| Compound | Symmetry | Method | 44 component of the elastic stiffness tensor in Voigt notation [GPa] | 55 component of the elastic stiffness tensor in Voigt notation [GPa] | 66 component of the elastic stiffness tensor in Voigt notation [GPa] |
|---|---|---|---|---|---|
| Hf3NiIr2ZnGa2 | Amm2 | r²SCAN | 77.2 | 107 | 104 |